Simulation summary

Q: What does r2SCAN give for MnFeSi5 (P-1)?
A: The volumetric mass density is 4.54 g cm⁻³, the ΔE vs. competing phases is 69 meV per atom, the cohesive energy is 4.62 eV per atom and the Fermi-level density of states is 0.29 per eV per atom.

Q: What does r²SCAN+U give for Cs₄Li₂Cu₄CoAlF₂₄ (#10)?
A: The volumetric mass density is 4.31 g cm⁻³ and the ΔE vs. competing phases is -2 meV per atom.